HSE06 run on Mg4Te5O3 [R3] finished: hole effective mass (harmonic mean over directions) = 0.492 m_e